CdMg2Cl6 (P-31m, no. 162) | DFT (LDA) (remark: doubtful: it includes the strain energy of another functional's geometry) | energy of mixing from MgCl2 and CdCl2 in the P-3m1 structure: 6.012 meV/atom